Calculated properties

Calculations on hexafluorobutadiene adsorbed on amorphous Al2O3 with 7.2 OH per nm² (associative (non-dissociative) adsorption at 0.90 nm⁻²) with HSE06-D3//r2SCAN+rVV10 (remark: not checked against measurements; one small patch, and a learned potential made the glass; the surface is metastable, as it has a lower form) yield an electronic adsorption energy ΔE_ads, exothermic negative of -0.74 eV.
With ωB97M-V//r2SCAN+rVV10, we obtain for NbCl5 on β-Si3N4(0001) with surface coverages of 6.0 NH2/nm² and 6.0 NH/nm² (associative (non-dissociative) adsorption at 0.67 nm⁻²) (remark: not checked against measurements) an electronic adsorption energy ΔE_ads, exothermic negative of -1.49 eV.
With rev-vdW-DF2//r2SCAN+rVV10, we obtain for SiH2Br2 on the (101) face of low-cristobalite SiO2 bearing 4.9 single silanol groups per nm² (associative (non-dissociative) adsorption at 0.61 nm⁻²) (remark: the same calculation in r2SCAN+rVV10 missed its lab check) an electronic adsorption energy ΔE_ads, exothermic negative of -0.40 eV.
With r2SCAN+rVV10//rev-vdW-DF2, we obtain for SiH2I2 adsorbed on the Si-terminated NbSi2(10-12) surface (remark: the same calculation in rev-vdW-DF2 missed its lab check; an adsorbate has partly split; some starts fell apart, so it may be short-lived) an adsorbate binding energy (negative = attractive) of -1.60 eV and a formation energy referenced to gas-phase HI, SiH4 and H2 of -3.01 eV.
With rev-vdW-DF2, we obtain for Al(CH3CH(CH2)CH3)2Cl adsorbed on Al-terminated RuAl(100) (remark: this method missed its lab check) an adsorbate binding energy (negative = attractive) of -2.04 eV and an E_f (vs. Al(s), CH4(g), HCl(g), H2(g)) of 1.97 eV.
Calculations on SiMe3(NMe2) adsorbed on amorphous HfO2 with 6.7 OH per nm² (associative (non-dissociative) adsorption at 0.84 nm⁻²) with r2SCAN+rVV10 (remark: not checked against measurements; one small patch, and a learned potential made the glass) yield an electronic adsorption energy ΔE_ads, exothermic negative of -1.18 eV.
With RPBE//rev-vdW-DF2, we obtain for Al(N(CH3)2)2(Me-amd) adsorbed on Al/Ir-terminated IrAl(110) (Me-amd: N,N'-dimethylacetamidinate) (remark: the same calculation in rev-vdW-DF2 missed its lab check) an adsorbate binding energy (negative = attractive) of -0.43 eV and an E_f (vs. Al(s), CH4(g), NH3(g), H2(g)) of 8.29 eV.
With ωB97M-V//r2SCAN+rVV10, we obtain for HF adsorbed on the hydroxylated bixbyite Y2O3 (111) surface (3.1 bridging OH nm⁻²) (associative (non-dissociative) adsorption at 0.52 nm⁻²) (remark: not checked against measurements; at best metastable, as a reacted form is lower in r2SCAN+rVV10; a bond of the surface opens) an electronic adsorption energy ΔE_ads, exothermic negative of -0.46 eV.
With HSE06-D3//r2SCAN+rVV10, we obtain for Co(CO)3(NO)/Si(100)-p(2×2), clean surface with buckled dimers (associative (non-dissociative) adsorption at 0.85 nm⁻²) (remark: the same calculation in r2SCAN+rVV10 missed its lab check) an electronic adsorption energy ΔE_ads, exothermic negative of -2.59 eV.
With optB88-vdW//rev-vdW-DF2, we obtain for IrO2 adsorbed on the Ir(211) surface (remark: the same calculation in rev-vdW-DF2 missed its lab check) an adsorbate binding energy (negative = attractive) of -5.22 eV and a formation energy relative to Ir(s), H2O(g) and H2(g) of 0.79 eV.
Calculations on atomic O adsorbed on 4H-SiC(0001), with one OH on each top Si atom (1.02 adsorbates per nm²) with r2SCAN+rVV10 (remark: not checked against measurements; an idealized termination; at best metastable, as a reacted form is lower in r2SCAN+rVV10) yield an electronic adsorption energy ΔE_ads, exothermic negative of -0.46 eV and an adsorption energy referenced to half a gas-phase O2 molecule of 2.37 eV.
With HSE06-D3//r2SCAN+rVV10, we obtain for clean anatase TiO2(101) with adsorbed B2H6 (associative (non-dissociative) adsorption at 0.86 nm⁻²) (remark: not checked against measurements) an electronic adsorption energy ΔE_ads, exothermic negative of -0.50 eV.
With ωB97M-V//r2SCAN+rVV10, we obtain for SiH2(NMe2)2 adsorbed on bare monoclinic ZrO2(-111) (associative (non-dissociative) adsorption at 0.75 nm⁻²) (remark: not checked against measurements) an electronic adsorption energy ΔE_ads, exothermic negative of -2.36 eV.
Calculations on atomic O adsorbed on fluorinated bixbyite In2O3(111), with 3.4 bridging F per nm² (coverage 0.56 per nm²) with r2SCAN+rVV10 (remark: not checked against measurements; a bond of the surface opens) yield an electronic adsorption energy ΔE_ads, exothermic negative of -2.14 eV and an adsorption energy referenced to half a gas-phase O2 molecule of 0.70 eV.
Calculations on SiMe2(NMe2)2 adsorbed on Si0.5Ge0.5(100)-(2×1), with one H on each dimer atom (associative (non-dissociative) adsorption at 0.82 nm⁻²) with ωB97M-V//r2SCAN+rVV10 (remark: not checked against measurements; one random arrangement of the alloy) yield an electronic adsorption energy ΔE_ads, exothermic negative of -0.66 eV.
Calculations on HfBr4 on Co(0001) with every fcc hollow filled by H (associative (non-dissociative) adsorption at 1.19 nm⁻²) with rev-vdW-DF2 (remark: not checked against measurements) yield an electronic adsorption energy ΔE_ads, exothermic negative of -0.48 eV.
Calculations on (3-aminopropyl)triethoxysilane adsorbed on Ru(0001), with a quarter layer of O in hcp hollows (2×2) (coverage 0.57 per nm², intact) with vdW-DF2 (remark: not checked against measurements) yield an electronic adsorption energy ΔE_ads, exothermic negative of -1.89 eV.
With rev-vdW-DF2, we obtain for adsorbed N2 on Co/Si-terminated CoSi(100) (remark: this method missed its lab check) an adsorbate binding energy (negative = attractive) of -1.00 eV and a reaction energy of formation from gaseous NH3 and gaseous H2 of 0.68 eV.
With rev-vdW-DF2, we obtain for MoOBr adsorbed on the Si-terminated Mo3Si(110) surface (remark: this method missed its lab check) an adsorbate binding energy (negative = attractive) of -5.27 eV and an E_f (vs. Mo(s), HBr(g), H2O(g), H2(g)) of -1.88 eV.
With RPBE-D3//r2SCAN+rVV10, we obtain for HfCp(NMe2)3 adsorbed on hydroxylated rutile SnO2(110), with 4.7 terminal OH and 4.7 bridging OH per nm² (coverage 0.78 per nm², intact) (remark: not checked against measurements; the gap nearly closes, so it's sensitive to the cell and method; depends on the slab's thickness; at best metastable, as a reacted form is lower in r2SCAN+rVV10) an electronic adsorption energy ΔE_ads, exothermic negative of -0.90 eV.
Calculations on trimethyl(pyrrolidino)silane adsorbed on TiN(111), with a full layer of NH in the places of the next N (associative (non-dissociative) adsorption at 1.08 nm⁻²) with rev-vdW-DF2 (remark: not checked against measurements; an idealized termination) yield an electronic adsorption energy ΔE_ads, exothermic negative of -0.68 eV.
Calculations on Ni(iPr-dad)2 adsorbed on Al/Ni-terminated NiAl(110) (iPr-dad: 1,4-diisopropyl-1,4-diazabutadiene) with r2SCAN+rVV10//rev-vdW-DF2 (remark: the same calculation in rev-vdW-DF2 missed its lab check) yield an adsorbate binding energy (negative = attractive) of -1.22 eV and an E_f (vs. Ni(s), CH4(g), NH3(g), H2(g)) of 16.66 eV.
With RPBE//rev-vdW-DF2, we obtain for CH3CHCH2 adsorbed on Mo(110) (remark: the same calculation in rev-vdW-DF2 missed its lab check) an adsorbate binding energy (negative = attractive) of -0.72 eV and a reaction energy of formation from gaseous CH4 and gaseous H2 of 2.32 eV.
With r2SCAN+rVV10, we obtain for AlEt3 adsorbed on AlN(0001), with NH2 on three in four of the top Al atoms and NH3 on the rest (associative (non-dissociative) adsorption at 1.00 nm⁻²) (remark: not checked against measurements; the slab has an unscreened polarization field; counts from the monomer, though the vapour can be largely dimers) an electronic adsorption energy ΔE_ads, exothermic negative of -1.26 eV.
Calculations on RuO4 adsorbed on a freestanding graphene sheet (associative (non-dissociative) adsorption at 0.77 nm⁻²) with rev-vdW-DF2//r2SCAN+rVV10 (remark: not checked against measurements) yield an electronic adsorption energy ΔE_ads, exothermic negative of -0.43 eV.
With optB88-vdW//rev-vdW-DF2, we obtain for CHCCHCCF2 adsorbed on Al-terminated θ-CuAl2(001) (remark: the same calculation in rev-vdW-DF2 missed its lab check) an adsorbate binding energy (negative = attractive) of -3.97 eV and a formation energy referenced to gas-phase CH4, HF and H2 of 7.07 eV.
Calculations on MeSO3H adsorbed on bare α-MoO3(010) (associative (non-dissociative) adsorption at 0.77 nm⁻²) with RPBE-D3//r2SCAN+rVV10 (remark: not checked against measurements) yield an electronic adsorption energy ΔE_ads, exothermic negative of -0.44 eV.
With RPA+rSE@PBEsol//r2SCAN+rVV10, we obtain for TiCl4 on clean Cu2O(111) (associative (non-dissociative) adsorption at 0.81 nm⁻²) (remark: not checked against measurements; probably bound too strongly, as single excitations are large; distant slab atoms move, so it may depend on the cell's size; the surface is metastable, as it has a lower form) an electronic adsorption energy ΔE_ads, exothermic negative of -5.82 eV.
With rev-vdW-DF2, we obtain for Zr(NMe2)4 adsorbed on bare NiSi(010), in the setting Pnma, whose b is the shortest axis (associative (non-dissociative) adsorption at 0.44 nm⁻²) (remark: not checked against measurements; partly dissociated, with a bond stretched by over 18%; the thin slab distorts; the surface is metastable, as it has a lower form) an electronic adsorption energy ΔE_ads, exothermic negative of -3.33 eV.
Calculations on CH3 on a ScSi(010) surface terminated by both Sc and Si atoms (indexed with c < a < b) with rev-vdW-DF2 (remark: this method missed its lab check; the program warned about an electronic state) yield an adsorbate binding energy (negative = attractive) of -2.32 eV and a reaction energy of formation from gaseous CH4 and gaseous H2 of 0.14 eV.
Calculations on SiH2Cl2 adsorbed on Ni-terminated δ-Ni2Si(100) (axes b < a < c) with optB88-vdW//rev-vdW-DF2 (remark: the same calculation in rev-vdW-DF2 missed its lab check) yield an adsorbate binding energy (negative = attractive) of -1.72 eV and a formation energy referenced to gas-phase HCl, SiH4 and H2 of -3.37 eV.
With optB88-vdW//rev-vdW-DF2, we obtain for CH2CHNH2 adsorbed on Si-terminated NiSi2(111) (remark: the same calculation in rev-vdW-DF2 missed its lab check) an adsorbate binding energy (negative = attractive) of -1.09 eV and a formation energy referenced to gas-phase CH4, NH3 and H2 of 1.67 eV.